{"formula": "TiVO4 (010)", "sg": "No. 65", "case": "6.6 Å thick layer", "xc": "PBEsol", "work function [eV]": 5.23}
{"formula": "Zr3TiN4", "sg": "Pm-3m", "case": "neutral Ti-on-Zr antisite, 32-atom cell, from the pure elements", "xc": "PET-OMat-S (machine-learned potential)", "formation enthalpy [eV]": 0.29}
{"formula": "TiMo3S6Se2", "sg": "Cm", "case": "sheet, 2 layers", "xc": "PBE+D3(BJ)", "remark": "doubtful", "work function [eV]": 5.78}
{"formula": "cadmium metastannate (001)", "sg": "No. 12", "case": "21.1 Å thick layer", "xc": "LAK", "conduction band minimum below the vacuum level [eV]": 5.82}
{"formula": "Ca2Y2CAs2", "sg": "No. 187", "case": "neutral missing carbon atom, 28-atom supercell, referenced to the pure elements", "xc": "PBEsol", "formation enthalpy [eV]": 0.24}
{"formula": "ZrTa2Si6", "sg": "C222", "case": "(001) surface, 20.1 Å film", "xc": "PBE", "DOS within ~0.2 eV of E_F [states/eV per atom]": 0.385}
{"formula": "Ba2ZrSnO6", "sg": "No. 225", "case": "neutral missing oxygen atom, 40-atom supercell, referenced to the pure elements", "xc": "r2SCAN", "formation enthalpy [eV]": 5.10}
{"formula": "In2AlN3", "sg": "Cmc21", "case": "(100) surface, 5.1 Å film", "xc": "HSE06@PBE", "computed electronic band gap [eV]": 1.26}